Calculated properties

rMS-RPBEl gives a thin (110)-oriented layer of Zr2NbAg (approx. thickness 7 Å, Cd instead of the outermost Ag) an electronic density of states near the Fermi level (within about 0.2 eV) of 1.203 states/eV per atom. r²SCAN+rVV10 gives a K substitutional on Ba (KBa) in Ba3NiO4 [No. 167] (on 1 of 12 sublattice sites) a calculated largest energy gap near the Fermi level of 0.850 eV and a calculated occupied-unoccupied gap of 0.000 eV. rev-vdW-DF2 gives OsO2Cl2 [No. 69] (remark: doubtful: it relaxed to a cell whose proportions differ from the given one's by over 8%) an electronic density of states near the Fermi level (within about 0.4 eV) of 0.661 states/eV per atom. r²SCAN+rVV10 gives the (0 1 0) facet of NbRhNi [No. 38] (thickness t = 5.4 Å) an electronic density of states near the Fermi level (within about 0.2 eV) of 0.964 states/eV per atom. r²SCAN predicts that a neutral Si vacancy (site 2 of 2) in W2TiSi2C5 [P3m1] (40-atom cell) has an average nearest-neighbor outward relaxation at the defect site of 0.254 Å and a maximum displacement of a host atom from its unrelaxed position of 0.347 Å. EAM (force field) predicts that Ta3W2Mo [P4/mmm] has a bulk modulus K of 234 GPa. DFT-LDA predicts that Ti7Rh [No. 71] has a calculated energy band gap of 0.00 eV. HSE predicts that the (001) surface of PdBiSe [P213] (6.4 Å film) has a calculated energy band gap of 0.69 eV. In the lab, bulk PdBiSe (P213) shows a band gap of 0 eV (a metal, no gap). r²SCAN+D3(BJ) predicts that the (0 0 1) facet of Na3LiWO5 [No. 2] (thickness t = 14.1 Å) has a valence band maximum below the vacuum level of 4.99 eV. PET-OMat-S (machine-learned potential) predicts that Fe5CoPt4 [Pmmm] has a formation energy of -0.17 eV atom⁻¹. GGA-PBEsol predicts that the (0 1 0) facet of In3Ga2P3Sb2 [No. 8] (thickness t = 8.4 Å) has a γ_surf of 0.54 J/m². r²SCAN gives a thin (10-10)-oriented layer of CaHgSn (approx. thickness 8 Å, Au instead of the outermost Hg) (remark: doubtful) an E_vac − E_F of 4.48 eV. r²SCAN predicts that a thin (110)-oriented layer of Ti2VSn (≈12-Å-thick layer with the outermost Sn substituted by Pb, indices in the ordered crystal's lattice basis) (remark: doubtful: the cells may be in different spin or electronic states, so their differences needn't come from the stated change) has a net magnetic moment μ of 0.40 μB/atom. GGA-PBEsol predicts that a neutral Y self-interstitial (Y_i) in YAgS2 [No. 62] (32-atom supercell, referenced to the pure elements) has a formation energy of -0.81 eV. GGA-PBEsol gives a thin (010)-oriented layer of CaO3 (~9 Å thick) a valence band maximum below the vacuum level of 4.92 eV. HSE gives the (0 1 0) facet of P4N6O [No. 58] (thickness t = 3.4 Å) an EA of 4.54 eV.